Simulation summary

SiO$_{2}$ on Si$_{0.5}$Ge$_{0.5}$(001) coherently strained to Si, Si dangling bond (backed by two Si and one Ge, a centre of the Pb family) with N in place of the Si near the interface, 0.9 Å into the Si0.5Ge0.5 from interface 1; DFT-HSE06 (remark: one site in one model; not checked against measurements); passivation reaction energy (negative if exothermic) exchanging atoms with N2 molecules and Si (Fermi level at mid-gap of Si0.5Ge0.5): -1.54 eV